Computed values

RPBE on r2SCAN geometries predicts that an Mg atom occupying an W site in amorphous WSi2 (sample mean, one value per site) (remark: not checked against measurements; a learned potential made the glass; other atoms move most in some hops; sites were chosen for an easy hop of the host's atom) has a hopping barrier to a neighbouring vacant W site of 0.73 eV. PBEsol on r2SCAN geometries predicts that Pt on W's site in amorphous W36Si14N50 (mean over sites) (remark: not checked against measurements; a learned potential made the glass; other atoms move most in some hops; some hops don't start from their lowest state; only 2 sites gave a value; sites were chosen for an easy hop of the host's atom) has a hopping barrier to a neighbouring vacant W site of 1.19 eV. PBEsol on r2SCAN geometries predicts that an Li atom occupying an W site in amorphous W50Si20N30 (sample mean, one value per site) (remark: not checked against measurements; a learned potential made the glass; other atoms move most in some hops; some hops end in hardly any well; only 2 sites gave a value; sites were chosen for an easy hop of the host's atom) has a hopping barrier to a neighbouring vacant W site of 0.54 eV. PBEsol on r2SCAN geometries gives Hf on W's site in amorphous W4N (mean over sites) (remark: not checked against measurements; a learned potential made the glass; some hops don't start from their lowest state; sites were chosen for an easy hop of the host's atom) a hopping barrier to a neighbouring vacant W site of 0.14 eV. RPBE on r2SCAN geometries gives P on W's site in amorphous WSi2 (mean over sites) (remark: not checked against measurements; a learned potential made the glass; sites were chosen for an easy hop of the host's atom) a hopping barrier to a neighbouring vacant W site of 0.91 eV.